Calculated properties

* Ti6C2N (P42/mnm, #136), (110) slab: r²SCAN workfunction 3.51 eV
* ScIrAl (Pnma, #62), (011) slab: r²SCAN workfunction 2.87 eV
* BiPtS (P213, #198), (210) slab: r²SCAN workfunction 4.53 eV
* CaCu5-type SrPt5, (21-31) slab: r²SCAN workfunction 4.53 eV
* LaGaTe2 (Pmc21), (010) surface: r2SCAN+rVV10 workfunction 4.47 eV
* W2Mo3Si3 (Ibam, #72), (141) slab: r²SCAN workfunction 4.39 eV
* HfZr2N (Cmc21, #36), (010) slab: r2SCAN+rVV10 workfunction 3.49 eV
* B20 PdAl, (210) slab: r²SCAN workfunction 4.50 eV
* YPt2Sn (P63/mmc, #194), (11-20) slab: r2SCAN+rVV10 workfunction 4.17 eV
* Zr3TaN2 (Cmcm, #63), (310) slab: r²SCAN workfunction 3.72 eV
* L11 NiCu, (02-21) slab: r²SCAN workfunction 4.69 eV
* Ti4MnBi2 (I4/mcm, #140), (110) slab, no spin: r²SCAN workfunction 4.80 eV
* AgGa (Pnma, #62), (010) slab: RPBE workfunction 3.98 eV
* Bi3TeSe6 (P21/m, #11), (10-2) slab: r2SCAN+rVV10 workfunction 4.66 eV
* Pd8Al (I4/mmm, #139), (110) slab: r²SCAN workfunction 4.91 eV
* WGe2 (P6222, #180), (10-12) slab: r²SCAN workfunction 4.67 eV
* HfNi6Si4 (R-3m, #166), (0001) slab: r²SCAN workfunction 5.22 eV
* CaIrSi2 (Cmcm, #63), (100) slab: r²SCAN workfunction 3.99 eV
* Ru5PtGa6 (Immm), (001) surface: RPBE workfunction 4.57 eV
* AgAu5 (C2/m, #12), (13-1) slab: r²SCAN workfunction 5.04 eV
* PtAgBi2 (P-3m1, #164), (02-21) slab: r²SCAN workfunction 4.21 eV
* cubic FeGe, (110) slab: r²SCAN workfunction 4.84 eV
* Ta3B2 (P4/mbm, #127), (301) slab: r²SCAN workfunction 4.18 eV
* NiPdSi (P-62m, #189), (20-21) slab, no spin: r²SCAN workfunction 4.80 eV